Formula, Symmetry, System, Method, Remark, Result
4H-SiC, #186, "P_Si–V_C center, 4H polytype, charge 0, spin 1/2, on the quasi-cubic site of C and the quasi-cubic site of Si, about Cs symmetry, nucleus: Si with 4 C at 1.88 to 1.89 Å, 3.06 Å from the atom with the most spin, mean of 2 alike", r2SCAN on HSE06 geometries, -, net unpaired spin inside the atomic Voronoi polyhedron 0.018 electrons
diamond cubic Si, #227, "Zn_Si–C_i center, charge -1, spin 1/2, about C2v symmetry, nucleus: Si with 4 Si at 2.36 to 2.37 Å, 4.99 Å from the atom with the most spin, mean of 4 alike", DD-PBE0 on HSE06 geometries, "a lower, rearranged state exists", net unpaired spin inside the atomic Voronoi polyhedron 0.002 electrons
alpha-quartz SiO2, P3221, "B on Si's site next to interstitial Cu, charge -1, spin 1/2, about C2 symmetry, nucleus: Si with 4 O at 1.65 to 1.71 Å and 1 Cu at 2.34 Å, 2.34 Å from the atom with the most spin", r2SCAN on HSE06 geometries, this charge is never the stable one, net unpaired spin inside the atomic Voronoi polyhedron 0.213 electrons
beta-Si3N4, -, "P_Si, charge -2, spin 1/2, about C1 symmetry, nucleus: Si with 4 N at 1.72 to 1.75 Å, 2.89 Å from the atom with the most spin, mean of 2 alike", r2SCAN on HSE06 geometries, this charge is never the stable one, net unpaired spin inside the atomic Voronoi polyhedron 0.013 electrons
baddeleyite-type HfO2, -, "N_O, charge 0, spin 1/2, on the O site with 3 Hf at a mean 2.08 Å, about C1 symmetry, nucleus: Hf with 6 O at 2.04 to 2.23 Å and 1 N at 2.10 Å, 2.1 Å from the atom with the most spin", hybrid DFT (HSE06), this charge is never the stable one, net unpaired spin inside the atomic Voronoi polyhedron -0.002 electrons; site-projected net spin of s character (PAW sphere) -0.001 electrons; atomic d spin population ρd (PAW sphere) -0.005 electrons
zinc-blende GaAs, -, "Ga_As, charge +1, spin 3/2, about Td symmetry, nucleus: Ga with 4 As at 2.45 to 2.47 Å, 6.21 Å from the atom with the most spin, mean of 12 alike", DD-PBE0 on HSE06 geometries, the ground state is unsure, net unpaired spin inside the atomic Voronoi polyhedron 0.019 electrons
sinoite (Si2N2O), -, "Sb_Si, charge 0, spin 1/2, about C1 symmetry, nucleus: Si with 1 O at 1.64 Å and 3 N at 1.71 to 1.73 Å, 3.09 Å from the atom with the most spin", PBEsol on HSE06 geometries, -, net unpaired spin inside the atomic Voronoi polyhedron 0.003 electrons
HfSiO4, #141, "Si_Hf, charge -1, spin 1/2, about C1 symmetry, nucleus: Si with 3 O at 1.74 to 1.78 Å, part of the defect and with the most spin", r2SCAN on HSE06 geometries, -, net unpaired spin inside the atomic Voronoi polyhedron 0.625 electrons
hexagonal GaN, -, "V_Ga–V_N center, charge +2, spin 1, about Cs symmetry, nucleus: Ga with 4 N at 1.93 to 1.94 Å, 1.93 Å from the atom with the most spin, mean of 2 alike", PBEsol on HSE06 geometries, -, net unpaired spin inside the atomic Voronoi polyhedron 0.003 electrons
zinc-blende SiGe, #216, "B_Ge–H_i center, an ordered alloy, charge -1, spin 1/2, about C3v symmetry, nucleus: Si with 4 Ge at 2.40 to 2.41 Å, 6.79 Å from the atom with the most spin, mean of 3 alike", hybrid DFT (HSE06), this charge is never the stable one; probably depends on the cell's size, net unpaired spin inside the atomic Voronoi polyhedron 0.001 electrons; site-projected net spin of s character (PAW sphere) 0.001 electrons